Within EAM (force field), Ag2Ni5Zr (space group I4/mmm) is found to have an elastic stiffness coefficient c44 of 56.97 GPa, a VRH Poisson's ratio of 0.349, an isotropic aggregate V_P of 4.242 km s⁻¹, a S-wave velocity of the polycrystalline material of 2.042 km s⁻¹ and a Θ_D (elastic) of 284.6 K.
Within r2SCAN+rVV10, CoMnS2 (space group P-4m2) is found to have a calculated electronic band gap of 0.0 eV.
Hf2CaSrO6 (space group P4/mmm) was studied in r2SCAN, where its heat of formation equals -3.7 eV atom⁻¹.
C9H5N (space group P-1) (at 2 GPa) was studied in non-SCC DFTB+LJ (tight binding), where its calculated electronic band gap equals 3.8 eV.